DFT results

formula  case  functional  remark  net Ru growth per cycle (100 °C) [atoms/nm²]  net Ru growth per cycle (200 °C) [atoms/nm²]  net Ru growth per cycle (300 °C) [atoms/nm²]
AB-type thermal ALD of Ru on Ru(0001) (A = Ru(Et)(Cp)(CO)2, B = N₂H₄)  doses: 10 Pa for 2 s then 100 Pa for 10 s, with 5 s purges  a mean-field microkinetic model on optB88-vdW//rev-vdW-DF2 (worse than guessing on published processes)  this model missed its lab check; the model has no sink for the precursor's carbon, so any that stays limits growth; no growth of Ru, with solid C favoured; that may be false, as this functional puts deposition too far uphill  0.00  0.00  0.00